First-principles data

formula & system & method & remark & Marcus electron-capture barrier, q = 0 [eV] & Marcus barrier for hole capture in charge state -1 [eV] \\
\hline
silicon (Si) & gold at a substitutional site complexed with tin at a substitutional site (AuSi–SnSi), total magnetic moment 1 μB for q = 0 and 0 μB for q = -1 & DD-r²SCAN & such barriers missed their lab check, and real ones can be far lower & 0.12 & 0.75 \\